Calculated properties

Compound	Case	Functional	Remark	Result
Te replacing As or P at the interface of In0.5Ga0.5P grown on GaAs(001)	1.56×10¹⁴/cm²	DFT-r2SCAN	-	interface segregation energy with respect to a bulk-like site in GaAs -0.02 eV; interface segregation energy with respect to a bulk-like site in In0.5Ga0.5P 0.01 eV; partitioning energy (bulk In0.5Ga0.5P minus bulk GaAs) -0.03 eV
Sb in place of Si at the interface of CoSi2(111) on Si(111), type A	0.65×10¹⁴ per cm²	DFT-r2SCAN	the contact is strongly strained; an idealized interface; this method failed its lab check	energy change on moving the impurity from bulk silicon to the interface -0.34 eV; interface segregation energy with respect to a bulk-like site in CoSi2 -0.71 eV
boron incorporated on aluminum, gallium or indium sites at the interface between In0.5Al0.5As and the In0.5Ga0.5As(001) substrate	1.44×10¹⁴/cm²	DFT-r2SCAN	-	interface segregation energy with respect to a bulk-like site in In0.5Ga0.5As 0.00 eV; interface segregation energy with respect to a bulk-like site in In0.5Al0.5As -0.09 eV; partitioning energy (bulk In0.5Al0.5As minus bulk In0.5Ga0.5As) 0.08 eV; shift of the VBO and CBO (In0.5Al0.5As − In0.5Ga0.5As) -0.01 eV
TiC(111) contact to 4H-SiC(000-1) with interstitial Cl at the interface	0.76×10¹⁴/cm²	DFT-r2SCAN	an idealized interface; this method failed its lab check on Si and Ge	dopant segregation energy, 4H-SiC bulk to interface -5.12 eV; interface segregation energy with respect to a bulk-like site in TiC 0.41 eV; change in n-type Schottky barrier height (doped − undoped) 0.12 eV